bare (0001)-oriented cobalt surface, surface Co atom (bonded to 9 Co, and to N of the adsorbate; 0.1 Å above the adsorbate-free surface's top heavy atom) beside intact adsorbed aniline, surface coverage 1.19 nm⁻² by PBEsol ΔSCF on r2SCAN+rVV10 geometries (remark: its lab check passed, but had no case like this; about the mean of a spin-split line) → core-level Co 2p3/2 binding-energy shift (relative to the substrate's own line) -0.14 eV
adsorbate-free CoSi2(111) cut to expose an intact Si-Co-Si sandwich layer, surface Co atom (bonded to 7 Si, and to S of the adsorbate; 0.3 Å below the adsorbate-free surface's top heavy atom) beside intact adsorbed BuSH, surface coverage 0.91 nm⁻² by PBEsol ΔSCF on r2SCAN+rVV10 geometries (remark: its lab check passed, but had no case like this) → core-level Co 2p3/2 binding-energy shift (relative to the substrate's own line) -0.15 eV